* clean (0001) surface of β-Si₃N₄, Co atom (in C12H9Co2O6; bonded to 5 C and Co; one of 2 alike) of reacted dicobalt hexacarbonyl tert-butylacetylene (split into C12H9Co2O6 (on N and Si) and H (on N)), areal coverage of 0.67 per square nanometer: r²SCAN ΔSCF on r²SCAN+rVV10 geometries (remark: not checked against measurements; the surface is metastable, as it has a lower form; other products may be lower; less sure for a transition metal in a compound) core-level Co 2p3/2 binding-energy shift (relative to Co bonded to 5 C and Co in gaseous CCTBA) -0.93 eV, initial-state part of the Co 2p3/2 shift (relative to Co bonded to 5 C and Co in gaseous CCTBA) 0.15 eV, final-state (screening) part of the Co 2p3/2 shift (relative to Co bonded to 5 C and Co in gaseous CCTBA) -1.08 eV
* zinc-blende GaAs [F4̄3m, No. 216], iridium substitutional on gallium (Ir_Ga), charge +1, spin 1/2, about C3v symmetry, nucleus: As with 1 Ir at 2.40 Å and 3 Ga at 2.48 Å, 2.4 Å from the atom with the most spin: r²SCAN on HSE06 geometries (remark: sensitive to the k-mesh; rough, as it's sensitive to the k-mesh) quadrupole coupling eQVzz/h of ⁷⁵As -20.4 MHz
* the aqueous cleavage of the Ge-O bond of GeH2(SiH3)-OH (a cluster model of SiGe) by F⁻, 3 further explicit waters, etchant at 1 mol/L, associative path: ωB97M-V/SMD//B3LYP-D4 (remark: this method missed its lab check) Gibbs energy of the intermediate relative to the separated reactants (adduct, 25 °C) 43.3 kJ/mol, Gibbs energy of the product complex relative to the separated reactants (25 °C) 81.9 kJ/mol
* Ru(C2H5)Cp(CO)2* → Ru(CH3CH)Cp(CO)2* + H* on Ru(101̄5) with 8.9 co-adsorbed CO per nm², A = 1.69 nm²: r²SCAN+rVV10//rev-vdW-DF2 (remark: the same calculation in rev-vdW-DF2 missed its lab check on clean surfaces' barriers; the top lies below the separated reactants or products) activation barrier from the adsorbed reactant -0.01 eV
* Se-substituted GaAlAs₂ (P-4m2, 6.25% of the As sublattice, dopant concentration 1.4×10²¹ cm⁻³), long-range-ordered alloy, regularly spaced neutral dopants, constrained to the pristine r2SCAN cell, no SO coupling: TASK on r²SCAN geometries (remark: the same calculation in HSE06 missed its lab check) optical effective mass (undoped host with as many electrons in rigid bands) 0.382 m_e, unscreened plasma energy (undoped host with as many electrons in rigid bands) 2.22 eV
* cubic diamond (C), tin-magnesium pair (Sn_C–Mg_C), charge -1, spin 1/2, about C1 symmetry, nucleus: C with 4 C at 1.45 to 1.55 Å, 4.37 Å from the atom with the most spin: HSE06 hybrid DFT principal ¹³C hyperfine value (smallest in size) 18.1 MHz, principal ¹³C hyperfine value (middle in size) 18.1 MHz, principal ¹³C hyperfine value (largest in size) 22.4 MHz, core-polarization part of the isotropic ¹³C hyperfine coupling -0.65 MHz
* SiO₂ [P4₂/mnm, No. 136], rutile structure, uniaxial tensile stress along [110]: DFT (PBEsol) true tensile stress (at 1% tensile strain) 5.34 GPa, true tensile stress (at 2.5% tensile strain) 12.4 GPa
* layer of (001)-oriented m-HfO₂ with an amorphous SiO₂ underlayer, Si atom (bonded to 4 O at 1.59 to 1.74 Å; 0.0 Å from the defect's centre; 0.6 Å into the amorphous SiO2 from the interface) at a regular Si atom (as a self-trapping site) (charge +2; 0.6 Å into the amorphous SiO2 from the interface) in a stack: PBEsol ΔSCF on HSE06 geometries (remark: atoms' shifts narrowly missed their lab check; one small model of the interface; the frozen core made Si's shifts 12% too large in test molecules) core-level Si 2p binding-energy shift (relative to the same atom without the defect) 1.29 eV, initial-state part of the Si 2p shift (relative to the same atom without the defect) 1.34 eV, final-state (screening) part of the Si 2p shift (relative to the same atom without the defect) -0.05 eV
* indium substituting for silicon near the interface of amorphous SiO₂ on amorphous InGaZnO₄, model 2, distance to interface 1 = 0.3 Å, in a-SiO₂, O coordination number 4: HSE06 hybrid DFT (remark: one site in one model) net spin moment (charge state +1) 0.00 μB, length of the In atom's shortest bond, to O (charge state +1) 2.002 Å, intrinsic atomic orbital (IAO) charge of the In atom (charge state +1) 1.31 e
* Sb-site-doped AlSb (F-43m) with 5.4×10²⁰ Si atoms per cm³ (3.12% of that sublattice), periodically repeated neutral impurity, at the pure host's r2SCAN+rVV10 lattice constants, SOC not included: HSE06 on r²SCAN geometries (remark: this method missed its lab check) computed change in the band gap (undoped host with as many holes in jellium) 0.001 eV, optical effective mass (undoped host with as many holes in jellium) 0.412 m_e, unscreened plasma energy (undoped host with as many holes in jellium) 1.34 eV
* amorphous indium-gallium oxide (1:1 In:Ga), O atom (bonded to 3 In; 3.39 Å from the defect) at interstitial H (charge -1; as a hydroxyl; nearest metals Ga at 2.3 Å, Ga at 2.6 Å, In at 2.6 Å, Ga at 2.7 Å and In at 2.7 Å): r2SCAN meta-GGA (remark: such values missed their lab check; a learned potential made the glass; metals trap two of the electrons, and in HSE06 such forms are almost never as stable as charge +1; includes a lasting rearrangement of the glass) quadrupole coupling C_Q of ¹⁷O 4.80 MHz, field-gradient asymmetry η 0.40
* Al-site-doped AlAs (F-43m) with 6.8×10²⁰ C atoms per cm³ (3.12% of that sublattice), neutral dopants in a periodic supercell, undoped r2SCAN lattice parameters, without SOC: r2SCAN meta-GGA (remark: not checked against measurements) shift of the valence band edge on doping (aligned at the host's cores) 0.021 eV, spectral weight kept by the valence band edge 98 %, share of the valence band edge on C 0.5 %, spin splitting of the valence band edge (minority minus majority) 0.010 eV, shift of the conduction band edge on doping (aligned at the host's cores) -0.015 eV, spectral weight kept by the conduction band edge 93 %
* amorphous In-Zn oxide (In:Zn = 1:2), O atom (bonded to 1 In and 3 Zn; 3.00 Å from the defect) at an O vacancy (charge 0; the missing O was bonded to 4 Zn; nearest metals Zn at 1.4 Å, Zn at 1.6 Å, Zn at 1.7 Å, Zn at 2.3 Å and Zn at 3.1 Å): HSE06 on r²SCAN geometries (remark: such values missed their lab check; a learned potential made the glass) quadrupole coupling C_Q of ¹⁷O -3.12 MHz
* a-InGaZnO (In:Ga:Zn = 3:2:1), In atom (bonded to 5 O; 3.59 Å from the defect) at an O vacancy (charge 0; the missing O was bonded to 1 In and 2 Ga; nearest metals Ga at 1.5 Å, Ga at 1.7 Å, In at 2.7 Å, Ga at 3.3 Å and Zn at 3.6 Å): r2SCAN meta-GGA (remark: such values missed their lab check, which had only other elements; a learned potential made the glass) quadrupole coupling C_Q of ¹¹⁵In -210 MHz, field-gradient asymmetry η 0.53
* the reactant complex of the gas-phase ligand exchange MoI4 + BCl3 → MoClI3 + BCl2I, triplet: PBE0-D3(BJ)//ωB97X-D3(BJ) (remark: not checked against measurements) enthalpy at 298 K relative to the separated reactants -13.6 kJ/mol
* interstitial O near the interface of amorphous HfO2 on monolayer WS2, 0.1 Å into the monolayer WS2 from interface 1, bonded to 1 S at charge 0, bonded to 1 H + 1 Hf at charge -2: HSE06+D3(BJ) (remark: one site in one model) net spin moment (charge state -1) 1 μB, length of the O atom's shortest bond, to S (charge state -1) 1.538 Å, intrinsic atomic orbital (IAO) charge of the O atom (charge state -1) -0.88 e, largest Hirshfeld spin of one atom, on W (charge state -1) 0.19 μB